{"compound": "ZnSnO2", "space_group": "P4mm, no. 99", "system": "pressurized to 6 GPa", "method": "rev-vdW-DF2", "remark": "doubtful", "hole effective mass (harmonic mean over directions) [m_e]": 0.450}
{"compound": "delafossite CuTaN2", "space_group": "R-3m", "method": "GLLB-SC", "hole effective mass (harmonic mean over directions) [m_e]": 0.425}